Computed values

Task: estimate the r2SCAN-D4//ωB97X-D3(BJ) result for the gas-phase ion-pair formation e⁻ + MoO2(acac) → MoO2⁺ + acac⁻ + e⁻ (acac: acetylacetonato) (remark: not checked against measurements).
Answer: thermochemical threshold at 0 K 11.10 eV

Q: What does HSE06 give for the C_O-Mg_Ga associate in monoclinic gallia (in its lowest form at each charge) (remark: the pair may not be bound; the supercell may bias an open shell's anisotropy; not checked against measurements)?
A: The strain derivative of the defect formation energy, dE_f/dε, for biaxial tension in the (001) plane, q = -2, E_F at the VBM is -220 meV/% and the dE^f/dε under [100] uniaxial tension, charge state -2, E_F = E_V is -66 meV/%.